First-principles data

ωB97X-D3(BJ) run on gaseous Al(MeCp)⁺, doublet, cation of: (methylcyclopentadienyl)aluminium finished: minimum center–ligand bond length r(Al–C) = 2.127 angstrom, maximum centre-to-ligand Al–C distance = 2.156 angstrom
rev-vdW-DF2 run on solid C11H23ClGeN2 (SMILES CC(C)[N]1C(C(C)(C)C)=[N+](C(C)C)[Ge-]1[Cl]), molecular solid with C2/c symmetry, 4-formula-unit primitive cell, idealized ordered version of a disordered crystal finished: density ρ = 1.371 g/cm3, unique-axis lattice constant = 8.382 angstrom
DFT (LDA) run on wurtzite-type Al0.75Sc0.25N containing O at 6.25% of anion sites and charge-balancing cation vacancies at 2.08% of cation sites, film orientation (0001), 0% biaxial strain, Al35Sc12N45O3 simulation cell, one quasi-random structure (remark: not checked against measurements) finished: unit-cell edge length a = 3.203 angstrom, c-axis lattice parameter = 4.946 angstrom
rev-vdW-DF2 run on W(OH)(ads) on Si-terminated WSi2(112), tetragonal phase finished: closest W(ads)–Si(surf) contact = 2.50 angstrom, d_min(W_ads-W_surf) = 3.24 angstrom, d(W–O) in the adsorbate = 1.88 angstrom, d(O–H) in the adsorbate = 0.97 angstrom
harmonic transition-state theory on rev-vdW-DF2 run on reaction HCOOH* → HCO* + OH* on Ru(0001) precovered with 1.3 PhEt per nm², 1.59 nm² cell, PhEt: ethylbenzene (remark: this method missed its lab check on clean surfaces' barriers) finished: log10(k1/s⁻¹), forward step, T = 200 °C = 10.4, log10(k1/s⁻¹), forward step, T = 300 °C = 10.7, log10(k1/s⁻¹), forward step, T = 400 °C = 10.9
PBE0-D3(BJ)//ωB97X-D3(BJ) run on gaseous Rh(MeCp)(cod), name: (1,5-cyclooctadiene)(methylcyclopentadienyl)rhodium (remark: not checked against measurements; the ion is at best metastable) finished: electron affinity (adiabatic) = -0.33 eV, anion vertical detachment energy = 0.21 eV
r2SCAN ΔSCF on r2SCAN+rVV10 geometries run on amorphous HfO2 surface at a coverage of 6.7 OH per nm², O atom (bonded to H and O; accepting an H bond from O, donating an H bond to O) of intact adsorbed H2O2, 0.84 nm⁻² coverage (remark: not checked against measurements; one small patch, and a learned potential made the glass; less sure, as electrons probably drifted into a level that the hole pulls down) finished: O 1s core-electron binding energy shift (ΔCEBE) from the O with bonded neighbours H and O in H2O2 vapour = -2.96 eV, final-state (screening) part of the O 1s shift (relative to O bonded to H and O in gaseous H2O2) = -2.46 eV
r2SCAN+rVV10 run on Hf-substituted perovskite BaTiO3 (1 Hf on Ti sites per 8 formula units), unstressed R3m structure (remark: not checked against measurements) finished: CN_eff(Ti) = 5, largest Ti displacement magnitude u_max from ideal positions = 0.20 angstrom, avg. bond distance for Hf = 2.077 angstrom, shortest Hf–X bond (X = any bonded atom) = 2.065 angstrom, CN_eff(Hf) = 6, largest Hf displacement magnitude u_max from ideal positions = 0.05 angstrom
r2SCAN+rVV10 on rescaled rev-vdW-DF2 geometries run on Al3Sc(111) slab with one Rh atom substituted at the Sc site 2.6 Å below its Al/Sc-terminated surface (remark: the same calculation in rev-vdW-DF2 missed its lab check on pure metals) finished: substitutional formation energy E_form (Rh supplied by solid rhodium, Sc removed to solid scandium) = 0.48 eV, energy of the impurity at this site relative to the same kind of site 4.9 Å deep (negative means more stable here) = -0.64 eV
PBE0-D3(BJ)/SMD//B3LYP-D4 run on breaking of the Si-C bond by H2O attack on SiF3-CH3 (a molecular model of low-k organosilicate) in aqueous media, associative mechanism, in pure water, 2 extra water molecules treated explicitly (remark: this method missed its lab check) finished: Gibbs free energy of association of the separated reactants into the reactant complex at 25 °C = 26.0 kJ mol⁻¹, Gibbs free energy of the first transition state (Si-O bond formation) relative to the separated reactants at 25 °C = 33.2 kJ mol⁻¹, ΔG of the first intermediate (adduct) vs. separated reactants at 25 °C = 27.1 kJ mol⁻¹, G(TS2) − G(separated reactants) for H transfer at 25 °C = 49.0 kJ mol⁻¹, Gibbs free energy of the second intermediate (adduct) relative to the separated reactants at 25 °C = 43.5 kJ mol⁻¹, Gibbs energy of the third transition state relative to the separated reactants (Si-C breaks and 2 H transfers, 25 °C) = 150.0 kJ/mol
DFT-PBEsol run on ZnInGaO4 [R3m], P on In's site, ordered model, charge +2 (remark: its small supercell probably lowers the symmetry) finished: d(P–O) for the 2 closest O atoms = 1.78 angstrom, P–O stretching force constant for the 2 nearest O neighbors = 1.6 eV/Å², phosphorus–oxygen separation for the 3rd to 4th closest neighbouring oxygen atoms = 1.79 angstrom, P–O stretching force constant for the 3rd to 4th nearest O atoms = 1.3 eV/Å², distance between P and its 5th closest O neighbour = 1.80 angstrom, P–O stretching force constant for the 5th nearest O atom = 0.8 eV/Å²
a mean-field microkinetic model on rev-vdW-DF2 (worse than guessing on published processes) run on thermal ALD of NiAl on Al/Ni-terminated NiAl(110) from Ni(EtCp)2, then Al(N(CH3)2)3, then H2, doses: 10 Pa for 2 s then 100 Pa for 10 s then 100 Pa for 10 s, with 5 s purges (remark: this model missed its lab check; growth from the precursor alone may be false; the model has no sink for the precursor's carbon, so any that stays limits growth; the cycles deposit an excess of the co-reactant's metal, off the film's composition, with solid C favoured) finished: net growth per cycle (GPC) of Al at 300 °C = 82 atoms/nm², net growth per cycle (GPC) of Ni at 300 °C = 3.4 atoms/nm²
PBE0-D3(BJ) run on gaseous SeMe(iBu) finished: magnitude of the dipole moment = 1.57 D, energy of the highest occupied molecular orbital = -5.97 eV, calculated HOMO/LUMO gap, ΔEH-L = 5.75 eV, zero-point vibrational energy = 419.2 kJ mol⁻¹, entropy at 298 K and standard pressure = 393 J/(mol K), wavenumber of the strongest IR-active mode in the harmonic approximation = 3117 cm^-1
r2SCAN+rVV10 run on otherwise H-terminated 4H-SiC(0001) with bilayer steps, reaction B(CH3)3(g) → B(CH3)2* + CH3* (dissociative adsorption; B(CH3)2 goes to the C atom and CH3 to the Si atom) at an atom of a step's edge and a top atom bonded to it (bare C and bare Si), lateral cell area of 2.62 nm² (remark: this method missed its lab check on barriers) finished: activation energy with respect to the adsorbed reactant = 0.10 eV, TS energy vs. separated reactants = -0.39 eV, backward reaction barrier = 2.11 eV, Ea,overall (largest energy increase from any state to a later one) = 0.10 eV
r2SCAN molecular dynamics run on clean MgO(100) surface, recoil ejection of O from the surface, outermost O atom with 5 O-Mg bonds to the surface, 11.16 eV recoil along the outward surface normal, 1.41 nm² cell, 0 K, single trajectory finished: local moment μ_O (within atomic spheres, t = 4.7 fs) = 0.00 Bohr magnetons, local moment μ_O (within atomic spheres, t = 9.7 fs) = 0.00 Bohr magnetons, local moment μ_O (within atomic spheres, t = 14.36 fs) = 0.00 Bohr magnetons, local moment μ_O (within atomic spheres, t = 20.94 fs) = 0.49 Bohr magnetons, local moment μ_O (within atomic spheres, t = 29.06 fs) = 0.68 Bohr magnetons, local moment μ_O (within atomic spheres, t = 37.31 fs) = 0.77 Bohr magnetons
DFT-PBEsol run on wurtzite AlN with Hf on 8.33% of the cation sites and C on 8.33% of the anion sites, stress-free, one quasi-random Al44Hf4C4N44 cell finished: piezoelectrically stiffened longitudinal sound velocity along the c axis = 9.29 km/s